formula  symmetry  case  theory  remark  result
MgCu4P2  P42/mnm  (001) facet, film thickness 9.3 Å  MACE-MPA-0 (machine-learned potential)  -  specific surface energy 0.79 J m-2
TiTaCo3Cu  R3m  Zr substituting for Ti, 1 in 4  r2SCAN  -  density of states N(E) averaged over approximately EF ± 0.4 eV 1.215 states/eV per atom
ordered HfS0.5Te1.5  Pm  -  BEEF-vdW  -  density of states N(E) averaged over approximately EF ± 0.4 eV 0.210 states/eV per atom
Sc2ZrAl6  P6/mmm  -  PBEsol  -  heat of formation -0.48 eV per atom
ScAuCuGa  F-43m  Ag substituting for Cu, 1 in 8  HSE06  -  density of states N(E) averaged over approximately EF ± 0.4 eV 0.265 states/eV per atom
CaGe2P2  R-3m  -  r2SCAN  -  density of states N(E) averaged over approximately EF ± 0.4 eV 0.099 states/eV per atom
Sr3Al2SnO9  P-3m1  -  WC  -  density of states N(E) averaged over approximately EF ± 0.4 eV 0.584 states/eV per atom
PbC2N2S2  C2/c  neutral N_i, 28 atoms per supercell, pure elements as reference  LDA  doubtful: it includes the strain energy of another functional's geometry  ΔEf 1.44 eV
Ba6TiO8  Fm-3m  -  rigid-ion Morse (force field)  -  bulk modulus 60 GPa
Cd3Zn4Se7  R3  Hg_Cd, sublattice concentration 1/6  LDA  doubtful: it includes the strain energy of another functional's geometry  substitution energy 0.68 eV
NiCuSn2  Pmma  neutral Cu vacancy, 32-atom cell, from the pure elements  PBEsol  -  ΔEf 0.80 eV
Na2S2O7  P-1  neutral O vacancy (site 2 of 7), 44-atom cell, from the pure elements  LDA  doubtful: it includes the strain energy of another functional's geometry  ΔEf 2.76 eV
Ca2Pt3PdZn4  P-4m2  -  HSE06  -  density of states N(E) averaged over approximately EF ± 0.4 eV 0.260 states/eV per atom
BeZnS2  Cm  (010) facet, film thickness 9.0 Å  BEEF-vdW  -  electron affinity (EA) 3.45 eV
Zr2TiVS8  P2/m  -  r²SCAN+rVV10  -  density of states N(E) averaged over approximately EF ± 0.4 eV 0.261 states/eV per atom; degree of spin polarisation around EF 70.05 %; highest spin magnetic moment among all atomic sites 1.243 μB
Hf5Cu3  P4/mmm  neutral Va_Hf (site 3 of 3), cell size N_atoms = 32  r2SCAN  -  avg. 1NN radial relaxation around the defect (+ outward, − inward) -0.096 Å; greatest distance moved by any host atom 0.303 Å
Zn6Te5S  P31m  -  LDA  doubtful: it includes the strain energy of another functional's geometry  E_mix (ref. ZnTe and ZnS, both P63mc) 18.90 meV/atom
Ba2Cu2O3  -  thin (100)-oriented layer, slab thickness of about 13 Å, indexed in the ordered cell, Ba atoms nearest the surface replaced with Sr  r2SCAN  -  electron affinity (EA) 1.98 eV
ordered TiMnRhGa0.5Al0.5  P-4m2  neutral Al_Ga, 32 atoms per supercell, pure elements as reference  PET-OMat-S (machine-learned potential)  -  ΔEf -0.42 eV
CaAuAs  P63mc  (11-20) facet, film thickness 11.0 Å  LDA  -  IP 4.28 eV
Lu2O2Se  P63/mmc  -  r²SCAN+D3(BJ)  -  heat of formation -3.41 eV per atom
Ni4Cu3Zn  I4/mmm  Al substituting for Zn, 1 in 4  BEEF-vdW  -  density of states N(E) averaged over approximately EF ± 0.4 eV 1.052 states/eV per atom
Au2Sb  P63/mmc  (11-20) facet, film thickness 6.2 Å  r2SCAN  -  density of states N(E) averaged over approximately EF ± 0.2 eV 0.557 states/eV per atom
Zr3AlC2 MAX phase  P63/mmc  Ge substituting for C, 1 in 12  SG4  -  density of states N(E) averaged over approximately EF ± 0.4 eV 0.345 states/eV per atom
NbO  Pm-3m  W_Nb, 8.33% W-doped  HSE06  -  density of states N(E) averaged over approximately EF ± 0.4 eV 0.304 states/eV per atom
ordered In0.4Al0.6P0.6As0.4  Cm  -  HSE06  -  shortest nearest-neighbor distance 2.367 Å
TiNbMo2  P4/mmm  Pb_Mo, sublattice concentration 1/16  PBEsol  -  density of states N(E) averaged over approximately EF ± 0.4 eV 1.030 states/eV per atom
PdAu4Ag3  I4/mmm  -  r2SCAN  -  a-axis lattice constant 4.089 Å; c 16.30 Å; crystallographic density Dx 14.84 g cm⁻³; average nearest-neighbor distance ⟨dNN⟩ 2.874 Å; shortest nearest-neighbor distance 2.868 Å
WMo2VS8  P3m1  -  rVV10  -  density of states N(E) averaged over approximately EF ± 0.4 eV 0.148 states/eV per atom; degree of spin polarisation around EF -32.69 %; highest spin magnetic moment among all atomic sites 0.764 μB
cooperite (PtS)  -  Ag_Pt, sublattice concentration 1/16  HSE06  doubtful: it includes the strain energy of another functional's geometry  substitution energy 1.80 eV
Ti5AuIn4  P4/mmm  neutral H interstitial, 40-atom cell  r2SCAN  -  density of states N(E) averaged over approximately EF ± 0.4 eV 0.793 states/eV per atom
ordered LaAu2ZnAl0.5Ga0.5  C222  -  HSE06  -  atomic volume 21.2 Å³ per atom